First-principles data

Crystal, Symmetry, Method, Direct absorption at 589 nm [per μm]
NiTe4O12, "P1, no. 1", r2SCAN+U shifted to the HSE06 gap, 6.4
AgAuBr2F3, P-1, r2SCAN shifted to the HSE06 gap, 29
KZnNpSe3, Cmcm, r2SCAN+rVV10 shifted to the HSE06 gap, 5.8
C24H24O2S6, "P-1, no. 2", r2SCAN+rVV10 shifted to the HSE06 gap, 3.9
C34H20F4O2, "P-1, no. 2", r2SCAN+rVV10 shifted to the HSE06 gap, 20
Ba3CdRuO6, "R-3c, no. 167", r2SCAN shifted to the HSE06 gap, 11
KCuPuS3, "Cmcm, no. 63", r2SCAN shifted to the HSE06 gap, 21
Y2SiAt2, "R-3m, no. 166", r2SCAN+rVV10 shifted to the HSE06 gap, 30
Y2V2O7, "P-1, no. 2", r2SCAN+U shifted to the HSE06 gap, 12
C24H18N6, "P-1, no. 2", r2SCAN+rVV10 shifted to the HSE06 gap, 0.53
C14H15BrClN3O3, P-1, r2SCAN+rVV10 shifted to the HSE06 gap, 5.6
La3BeTiS7, P63, r2SCAN shifted to the HSE06 gap, 4.1
BaMg2CrH8, P-3m1, r2SCAN shifted to the HSE06 gap, 11
PdPaI6, "C2/m, no. 12", r2SCAN+rVV10 shifted to the HSE06 gap, 6.3
BaSe2, C2/m, r2SCAN+rVV10 shifted to the HSE06 gap, 19
Sc2GeI2, "R-3m, no. 166", r2SCAN+rVV10 shifted to the HSE06 gap, 30